Calculations on SrPd₂SiAs [I4mm] with r2SCAN yield an optical reflectivity R at 450 nm of 39 %, an optical reflectivity R at 550 nm of 41 %, an optical reflectivity R at 633 nm of 52 % and an optical reflectivity R at 650 nm of 51 %.
With r2SCAN, we obtain for Mg₂AgAu [Fm3̄m] an optical reflectivity R at 450 nm of 84 %, an optical reflectivity R at 550 nm of 82 %, an optical reflectivity R at 633 nm of 71 % and an optical reflectivity R at 650 nm of 70 %.
Calculations on Ba₂AgGa₃ [Fmmm] with r2SCAN yield an optical reflectivity R at 450 nm of 37 %, an optical reflectivity R at 550 nm of 44 %, an optical reflectivity R at 633 nm of 56 % and an optical reflectivity R at 650 nm of 57 %.
Calculations on LaTcSiN [P4/nmm] with r2SCAN yield an optical reflectivity R at 450 nm of 43 %, an optical reflectivity R at 550 nm of 40 %, an optical reflectivity R at 633 nm of 40 % and an optical reflectivity R at 650 nm of 41 %.
With r2SCAN, we obtain for MnIr₃ [Pm3̄m] an optical reflectivity R at 450 nm of 70 %, an optical reflectivity R at 550 nm of 66 %, an optical reflectivity R at 633 nm of 68 % and an optical reflectivity R at 650 nm of 70 %.
With r2SCAN, we obtain for Ti₄N₃ [C2/m] an optical reflectivity R at 450 nm of 49 %, an optical reflectivity R at 550 nm of 53 %, an optical reflectivity R at 633 nm of 53 % and an optical reflectivity R at 650 nm of 53 %.
Calculations on CaMgRhIn₃ [Pmma] with r2SCAN yield an optical reflectivity R at 450 nm of 59 %, an optical reflectivity R at 550 nm of 61 %, an optical reflectivity R at 633 nm of 60 % and an optical reflectivity R at 650 nm of 60 %.
Calculations on BaPt₂Ga [P6₃/mmc] with r2SCAN yield an optical reflectivity R at 450 nm of 38 %, an optical reflectivity R at 550 nm of 50 %, an optical reflectivity R at 633 nm of 53 % and an optical reflectivity R at 650 nm of 56 %.
Calculations on Co2RhTe6 [C2/m] with r2SCAN yield an optical reflectivity R at 450 nm of 50 %, an optical reflectivity R at 550 nm of 55 %, an optical reflectivity R at 633 nm of 55 % and an optical reflectivity R at 650 nm of 55 %.
With r2SCAN, we obtain for rock salt TmS an optical reflectivity R at 450 nm of 52 %, an optical reflectivity R at 550 nm of 82 %, an optical reflectivity R at 633 nm of 89 % and an optical reflectivity R at 650 nm of 89 %.
Calculations on Zr₂Pt₉Ag [P4/mmm] with r2SCAN yield an optical reflectivity R at 450 nm of 61 %, an optical reflectivity R at 550 nm of 64 %, an optical reflectivity R at 633 nm of 61 % and an optical reflectivity R at 650 nm of 62 %.
Calculations on Ti5FeCo4 [P4/mmm] with r2SCAN yield an optical reflectivity R at 450 nm of 53 %, an optical reflectivity R at 550 nm of 50 %, an optical reflectivity R at 633 nm of 50 % and an optical reflectivity R at 650 nm of 50 %.